Computed values

LC-ωPBE run on Si dangling bond backed by two O and one Si near the SiO2/Si(111) interface, 1.4 Å into the amorphous SiO2 from interface 1, total charge 0, reaction: Si• + H2 → Si-H + H (remark: one path at one site in one model; an end point may not be fully relaxed; the same calculation in HSE06 missed its lab check) finished: reaction energy from isolated reactants to isolated products = 0.61 eV